Task: estimate the r2SCAN meta-GGA result for the (010) facet of Ga3AlN2P2 (Cm, monoclinic) (3.5 Å thick).
Answer: E_vac − E_VBM 6.0 eV

Q: What does PET-OMat-S (machine-learned potential) give for a neutral Si monovacancy (V_Si) (site 1 of 3) in Nb3WSi8 (Immm, orthorhombic) (pure-element reservoirs, 36-atom supercell)?
A: The formation enthalpy is 2.7 eV.

Q: What does DFT (PBE) give for neutral interstitial H (H_i) in ScNbH2 (Pmmm, orthorhombic) (pure-element reservoirs, 32-atom supercell)?
A: The formation enthalpy is -0.6 eV.

Task: estimate the MACE-MPA-0 (machine-learned potential) result for a neutral Sc monovacancy (V_Sc) in Sc3AlN4 (Pm-3m, cubic) (pure-element reservoirs, 32-atom supercell).
Answer: formation enthalpy 8.4 eV

Q: What does PW91 give for HfZr3 (P6_3/mmc, hexagonal)?
A: The near-Fermi-level density of states (DOS, window half-width ≈ 0.2 eV) is 0.930 states/eV per atom.

Q: What does PET-OMAD-S+D3(BJ) (machine-learned potential) give for the (010) facet of Al5InP6 (Cm, monoclinic) (17.6 Å thick)?
A: The E_surf is 1.3 J/m^2.

Q: What does DFT (PBE) give for a (10-10)-oriented slab of BaTaS3 (approx. thickness 12 Å, O instead of the outermost S)?
A: The average distance from each atom to its closest neighbor is 2.498 Å, the thickness d from the bottommost to the topmost atom is 8.994 Å and the substituent–host nearest-neighbor distance in the film is 2.015 Å.

Q: What does rSCAN give for a 2D slab of NbMoS4 (Pmma, orthorhombic) (2-layer-thick film)?
A: The near-Fermi-level density of states (DOS, window half-width ≈ 0.2 eV) is 0.463 states/eV per atom.

Q: What does r2SCAN meta-GGA give for nisbite (nickel diantimonide)?
A: The near-Fermi-level density of states (DOS, window half-width ≈ 0.2 eV) is 0.400 states/eV per atom.

Q: What does rev-vdW-DF2 give for the (001) facet of PdNiSi2 (P2_1/m, monoclinic) (5.8 Å thick) (remark: doubtful: the k-mesh, or the interpolation on it, may be too coarse)?
A: The near-Fermi-level density of states (DOS, window half-width ≈ 0.2 eV) is 0.538 states/eV per atom.

Q: What does PBE+D3 give for a (10-10)-oriented slab of AuCuSn2 (approx. thickness 8 Å, In instead of the outermost Sn)?
A: The work function Φ is 3.9 eV.

Task: estimate the DFT (PBEsol) result for a neutral Li interstitial in Hf3ZrO8 (I-42m) (24-atom cell) (remark: doubtful).
Answer: net spin magnetization integrated over the cell 1 μ_B